Computed values

When the beryllium zirconium nitride BeZr$_{3}$N$_{4}$ (No. 160) (wavelength: 633, thickness: 10) is calculated with r2SCAN meta-GGA, the yellowness b* is 45, the chroma C* is 45, the share of sunlight that a flat surface absorbs is 44 %, the transmittance of daylight through a film 10 nm thick is 54 %, the width of the hyperbolic range of photon energy is 1.05 eV and the contrast of the reflectance between polarisations at 633 nm is 17 points.
When Ta8Al (I4/mmm) (wavelength: 633, thickness: 10) is calculated with GGA-PBE, the yellowness b* is 10, the chroma C* is 10, the share of sunlight that a flat surface absorbs is 36 %, the share of daylight that a film 10 nm thick passes is 24 % and the width of the hyperbolic range of photon energy is 0.00 eV.
We ran r2SCAN+rVV10 on the barium magnesium gold telluride Ba$_{3}$Mg$_{2}$Au$_{2}$Te$_{2}$ (No. 166) (wavelength: 450, thickness: 10) and found that its yellowness b* is 3, its chroma C* is 14, its share of sunlight that a flat surface absorbs is 56 %, its share of daylight that a film 10 nm thick passes is 40 % and its width of the hyperbolic range of photon energy is 0.21 eV.
We ran GGA-PBEsol on LiAlGe (P4/nmm) (wavelength: 250, thickness: 10) and found that its yellowness b* is -11, its chroma C* is 11, its share of sunlight that a flat surface absorbs is 53 %, its transmittance of daylight through a film 10 nm thick is 17 %, its width of the hyperbolic range of photon energy is 0.20 eV and its contrast of the reflectance between polarisations at 250 nm is 2 points.
We ran GGA-PBEsol on CF$_{4}$NTi$_{4}$ (No. 10) (wavelength: 633, thickness: 10) and found that its yellowness b* is 7, its chroma C* is 7, its share of sunlight that a flat surface absorbs is 44 %, its transmittance of daylight through a film 10 nm thick is 44 %, its width of the hyperbolic range of photon energy is 1.50 eV and its contrast of the reflectance between polarisations at 633 nm is 9 points.
We ran GGA-PBE on the lithium strontium bismuth telluride LiSrBiTe (No. 139) (wavelength: 633, thickness: 10) and found that its yellowness b* is -7, its chroma C* is 18, its share of sunlight that a flat surface absorbs is 50 %, its transmittance of daylight through a film 10 nm thick is 73 %, its width of the hyperbolic range of photon energy is 1.60 eV and its contrast of the reflectance between polarisations at 633 nm is 11 points.
We ran r2SCAN meta-GGA on CsCl-type RhY (wavelength: 1550, thickness: 10) and found that its yellowness b* is 15, its chroma C* is 17, its share of sunlight that a flat surface absorbs is 40 %, its transmittance of daylight through a film 10 nm thick is 48 %, its width of the hyperbolic range of photon energy is 0.00 eV and its contrast of the reflectance between polarisations at 1550 nm is 0 points.
We ran r2SCAN meta-GGA on the zirconium chloride ZrCl$_{3}$ (No. 193) (wavelength: 633, thickness: 10) and found that its yellowness b* is 42, its chroma C* is 42, its share of sunlight that a flat surface absorbs is 69 %, its share of daylight that a film 10 nm thick passes is 98 % and its width of the hyperbolic range of photon energy is 2.02 eV.
We ran GGA-PBEsol on ordered Sr$_{0.5}$Ca$_{0.5}$Au (No. 225) (wavelength: 633, thickness: 10) and found that its yellowness b* is -8, its chroma C* is 18, its share of sunlight that a flat surface absorbs is 37 %, its transmittance of daylight through a film 10 nm thick is 57 %, its width of the hyperbolic range of photon energy is 0.00 eV and its contrast of the reflectance between polarisations at 633 nm is 0 points.
We ran r2SCAN meta-GGA on PtGaAl intermetallic (No. 216) (wavelength: 633, thickness: 10) and found that its yellowness b* is 27, its chroma C* is 28, its share of sunlight that a flat surface absorbs is 19 %, its transmittance of daylight through a film 10 nm thick is 54 %, its width of the hyperbolic range of photon energy is 0.00 eV and its contrast of the reflectance between polarisations at 633 nm is 0 points.
When ordered Ta$_{0.5}$Nb$_{0.5}$S$_{3}$ (No. 6) (wavelength: 633, thickness: 10) is calculated with r2SCAN meta-GGA, the yellowness b* is -2, the chroma C* is 11, the share of sunlight that a flat surface absorbs is 62 %, the transmittance of daylight through a film 10 nm thick is 75 %, the width of the hyperbolic range of photon energy is 0.87 eV and the contrast of the reflectance between polarisations at 633 nm is 23 points.
We ran GGA-PBEsol on C$_{2}$O$_{2}$RbZr$_{3}$ (No. 166) (wavelength: 633, thickness: 10) and found that its yellowness b* is 0.00, its chroma C* is 16, its share of sunlight that a flat surface absorbs is 60 %, its transmittance of daylight through a film 10 nm thick is 62 %, its width of the hyperbolic range of photon energy is 0.88 eV and its contrast of the reflectance between polarisations at 633 nm is 9 points.
We ran GGA-PBEsol on the molybdenum silicide MoSi (No. 129) (wavelength: 633, thickness: 10) and found that its yellowness b* is 4, its chroma C* is 4, its share of sunlight that a flat surface absorbs is 45 %, its transmittance of daylight through a film 10 nm thick is 17 %, its width of the hyperbolic range of photon energy is 0.00 eV and its contrast of the reflectance between polarisations at 633 nm is 16 points.
We ran GGA-PBEsol on NaSrHg$_{2}$ intermetallic (No. 225) (wavelength: 800, thickness: 10) and found that its yellowness b* is 43, its chroma C* is 44, its share of sunlight that a flat surface absorbs is 23 %, its transmittance of daylight through a film 10 nm thick is 72 %, its width of the hyperbolic range of photon energy is 0.00 eV and its contrast of the reflectance between polarisations at 800 nm is 0 points.
When AgAl2 (I4/mmm) (wavelength: 633, thickness: 10) is calculated with GGA-PBEsol, the yellowness b* is -2, the chroma C* is 3, the share of sunlight that a flat surface absorbs is 15 %, the transmittance of daylight through a film 10 nm thick is 14 %, the width of the hyperbolic range of photon energy is 0.00 eV and the contrast of the reflectance between polarisations at 633 nm is 24 points.
We ran GGA-PBEsol on NaHg$_{3}$ intermetallic (No. 194) (wavelength: 800, thickness: 10) and found that its yellowness b* is -4, its chroma C* is 4, its share of sunlight that a flat surface absorbs is 29 %, its transmittance of daylight through a film 10 nm thick is 18 %, its width of the hyperbolic range of photon energy is 0.00 eV and its contrast of the reflectance between polarisations at 800 nm is 12 points.
When the magnesium indium telluride MgIn$_{2}$Te (No. 139) (wavelength: 633, thickness: 10) is calculated with GGA-PBEsol, the yellowness b* is -2, the chroma C* is 6, the share of sunlight that a flat surface absorbs is 33 %, the transmittance of daylight through a film 10 nm thick is 27 %, the width of the hyperbolic range of photon energy is 0.21 eV and the contrast of the reflectance between polarisations at 633 nm is 28 points.
We ran GGA-PBEsol on the barium bismuth platinum oxide Ba$_{2}$BiPtO$_{6}$ (No. 225) (wavelength: 633, thickness: 200) and found that its yellowness b* is 1, its chroma C* is 1, its share of sunlight that a flat surface absorbs is 67 %, its transmittance of daylight through a film 200 nm thick is 0.0 %, its width of the hyperbolic range of photon energy is 0.00 eV and its contrast of the reflectance between polarisations at 633 nm is 0 points.
When SSeTa (No. 186) (wavelength: 633, thickness: 200) is calculated with r2SCAN meta-GGA, the yellowness b* is -4, the chroma C* is 6, the share of sunlight that a flat surface absorbs is 65 %, the transmittance of daylight through a film 200 nm thick is 2 %, the width of the hyperbolic range of photon energy is 0.40 eV and the contrast of the reflectance between polarisations at 633 nm is 1 points.
When LiSn$_{2}$ intermetallic (No. 123) (wavelength: 800, thickness: 10) is calculated with GGA-PBEsol, the yellowness b* is 1, the chroma C* is 1, the share of sunlight that a flat surface absorbs is 15 %, the transmittance of daylight through a film 10 nm thick is 23 %, the width of the hyperbolic range of photon energy is 0.00 eV and the contrast of the reflectance between polarisations at 800 nm is 11 points.
When the lithium tungsten oxide LiWO$_{3}$ (No. 161) (wavelength: 633, thickness: 200) is calculated with GGA-PBEsol, the yellowness b* is 49, the chroma C* is 57, the share of sunlight that a flat surface absorbs is 44 %, the transmittance of daylight through a film 200 nm thick is 15 %, the width of the hyperbolic range of photon energy is 0.07 eV and the contrast of the reflectance between polarisations at 633 nm is 34 points.
When the sodium copper sulfide NaCu$_{4}$S$_{4}$ (No. 164) (wavelength: 633, thickness: 10) is calculated with r2SCAN+rVV10, the yellowness b* is -12, the chroma C* is 12, the share of sunlight that a flat surface absorbs is 67 %, the transmittance of daylight through a film 10 nm thick is 80 %, the width of the hyperbolic range of photon energy is 0.68 eV and the contrast of the reflectance between polarisations at 633 nm is 11 points.
We ran GGA-PBEsol on LiMgGa intermetallic (No. 62) (wavelength: 350, thickness: 10) and found that its yellowness b* is -2, its chroma C* is 2, its share of sunlight that a flat surface absorbs is 30 %, its transmittance of daylight through a film 10 nm thick is 11 %, its width of the hyperbolic range of photon energy is 0.00 eV and its contrast of the reflectance between polarisations at 350 nm is 8 points.
When NaCaAl$_{4}$ intermetallic (No. 216) (wavelength: 633, thickness: 10) is calculated with GGA-PBEsol, the yellowness b* is -6, the chroma C* is 8, the share of sunlight that a flat surface absorbs is 28 %, the transmittance of daylight through a film 10 nm thick is 26 %, the width of the hyperbolic range of photon energy is 0.00 eV and the contrast of the reflectance between polarisations at 633 nm is 0 points.